Calculated properties

Crystal  Symmetry  System  Theory  Remark  Result
a-TiO2 slab with 4.1 surface OH per nm²  -  reaction O-H* + HfCpCl3 → O-Hf(C5H5)Cl2* + HCl (HfCpCl3 = trichloro(cyclopentadienyl)hafnium), 1.46 nm² cell, gas at 10 Pa  transition-state theory on r2SCAN+rVV10  not checked against measurements; one patch of a glass that a learned potential made; with estimated vibrations  Arrhenius-form activation energy for release of the gaseous product from the surface at 250 °C 0.51 eV; log10(A_des / s⁻¹) for the gaseous product at 250 °C 16.0; log10 of the first-order rate constant for desorption of the gaseous product in s⁻¹ at 250 °C 11.1
Nb  Im-3m  -  r2SCAN  not checked against measurements  area-normalized bulk ballistic conductance G_bal/A along [1-21] at 300 K 1.86 ×10¹⁵ S/m²